Calculations on CsRb3Ge2Cl6Br2 [Amm2] with HSE06 yield a mixing energy relative to Cs2GeCl3Br and Rb2GeCl3Br in the I4mm structure of -0.823 meV per atom.